DFT results

At the r²SCAN+rVV10 with HSE06 band edges level, a film of monoclinic strontium metasilicate (10-1) on cubic potassium hexachloroplatinate (100) shows a VBM of SrSiO$_3$ relative to K$_2$PtCl$_6$ of 0.00528 eV and a CBM of SrSiO$_3$ relative to K$_2$PtCl$_6$ of 3.54 eV.
According to r²SCAN+rVV10 with HSE06 band edges, a film of cubic barium magnesium tungstate (110) on cubic zinc selenide (110) has a VBM of Ba$_2$MgWO$_6$ relative to ZnSe of -2.04 eV and a CBM of Ba$_2$MgWO$_6$ relative to ZnSe of -0.0887 eV.
According to r²SCAN+rVV10 with HSE06 band edges, P63/mmc MgMoN2(10-10) on Cm InGa3N4(010) [wurtzite (11-20)] has a VBM of MgMoN$_2$ relative to InGa$_3$N$_4$ of 1.89 eV and a CBM of MgMoN$_2$ relative to InGa$_3$N$_4$ of 0.985 eV.
According to r²SCAN+rVV10 with HSE06 band edges, F-43m AlP(110) on I-42d CuGaSe2(110) has a VBM of AlP relative to CuGaSe$_2$ of -0.741 eV and a CBM of AlP relative to CuGaSe$_2$ of 0.160 eV.